MnGeS3 (space group I-42d) | r2SCAN+rVV10 | formation energy from the elements -0.7 eV atom⁻¹
rhombohedral Hf1 Mg1 O6 Sc1 Ti1 (0001) (space group R3, rhombohedral) | DFT-r2SCAN (remark: may be polar) | γ_surf 1.2 J m⁻²
trigonal C1 K3 O3 Rb1 S1 Se1 (space group P3m1, trigonal) | DFT-r2SCAN | net magnetization 0.0 μB/atom
WMnCo2 (space group Cmcm), no spin | DFT-r2SCAN | formation energy from the elements 0.3 eV atom⁻¹
trigonal La2 Sn1 Sr1 Te2 (space group P-3m1, trigonal) | DFT-r2SCAN | V/N 36 A^3/atom
orthorhombic Mo1 N1 Ta2 (space group Amm2, orthorhombic) | DFT-r2SCAN | net magnetization 0.0 μB/atom
AgBI4 (space group I-4) | DFT-r2SCAN | net magnetization 0.0 μB/atom
MnRhZrO5 (space group R3m) | r2SCAN+U | V/N 13 A^3/atom
tetragonal Ba2 O5 Ti2 (space group P4/mmm, tetragonal) | DFT-r2SCAN | formation energy from the elements -3.1 eV atom⁻¹
tetragonal Cr1 H8 Mg2 (space group I-42m, tetragonal) | DFT-r2SCAN | formation energy from the elements -0.1 eV atom⁻¹
2H-MoS₂ | r2SCAN+rVV10 | computed electronic band gap 1.0 eV
trigonal Ca1 Sb4 Te4 (space group P-3m1, trigonal) | r2SCAN+rVV10 | V/N 32 A^3/atom
WCu (space group P4/nmm) | DFT-r2SCAN | V/N 14 A^3/atom
tetragonal As1 B3 Ca1 Li1 (space group I4/mmm, tetragonal) | r2SCAN+rVV10 | V/N 14 A^3/atom
orthorhombic Mn4 Si5 V2 (space group Ibam, orthorhombic), double counting: fixed, kelvin: 600 | PBEsol+DMFT at 600 K with a fixed double counting | proportion of states on the magnetic ions at the poorer edge of the DMFT band gap, defined as 0 if the gap is absent or set by a broad band 0.00 %
monoclinic MnNH·NH₃ (space group P2₁/c, monoclinic) | r2SCAN+U+rVV10 | net magnetization 0.0 μB/atom